According to r²SCAN, NiPtAl2 in P4/mmm, tetragonal has an E_f of -0.82 eV atom⁻¹. At the r²SCAN level, SrBe2AsP in I4mm, tetragonal shows a magnitude of C_Q(Be) of 0.030 MHz, a highest ν_NQR(Be) of 0.015 MHz, an EFG V_zz (As) of 0.71 ×10²¹ V/m², an arsenic electric field gradient (EFG) asymmetry parameter of 0.00, a magnitude of C_Q(As) of 5.31 MHz and a highest ν_NQR(As) of 2.65 MHz. At the r²SCAN level, FeCo2Ir in P4/mmm shows a volume-specific absorption cross-section σ_abs/V of a small sphere in H₂O (400–700 nm) of 12 μm²/μm³ and a volume-specific absorption cross-section σ_abs/V of a small sphere in H₂O (700–1350 nm) of 3.7 μm²/μm³. At the r²SCAN level, Ru2PdZn9 in P4/mmm (remark: metallic, and in good metals electrons carry most of the heat) shows a bulk/shear modulus ratio of 3.83, a v_l of 4.65 km s⁻¹, a transverse wave speed c_T of 2.05 km s⁻¹, a mean sound speed of 2.31 km s⁻¹, a Debye temperature of 288 K and a theoretical minimum κ_L of 0.86 W/(m K). At the r²SCAN level, Pd8AsS2 in C2/m, monoclinic shows a real dielectric function ε_1(633 nm) of 0.19 and an ε_2 at 633 nm of 15. At the r²SCAN level, Ca2Mg5Zn2Al in P4/mbm, tetragonal shows a reflectance at 450 nm of 71 %, a reflectance at 550 nm of 78 %, a reflectance at 633 nm of 83 % and a reflectance at 650 nm of 83 %. According to r²SCAN, CaScTaIr2 in I-4m2, tetragonal has a magnitude of C_Q(Sc) of 20.7 MHz, a highest ν_NQR(Sc) of 4.44 MHz, an EFG V_zz (Ta) of 13.8 ×10²¹ V/m², a tantalum electric field gradient (EFG) asymmetry parameter of 0.00, a magnitude of C_Q(Ta) of 1055 MHz and a highest ν_NQR(Ta) of 226 MHz. At the r²SCAN level, Ru-99 Moessbauer spectrometry of Rb2KRuOF5 in I4mm, tetragonal shows a δ(Ru) relative to metallic Ru of -0.43 mm/s, a quadrupolar coupling constant at the Ru nucleus of 0.48 mm/s, an EFG V_zz (Ru) of 6.26 ×10²¹ V/m² and a ruthenium electric field gradient (EFG) asymmetry parameter of 0.00.